According to r2SCAN with HSE06 band edges, a Li-for-Zn substitution (Li(Zn)) in ordered ZnSiAs0.5P1.5 (C2) (at the defect's most favorable μ limit) has a formation energy (charge 0, Fermi level at VBM) of 1.37 eV and a formation energy (charge -1, Fermi level at VBM) of 1.40 eV.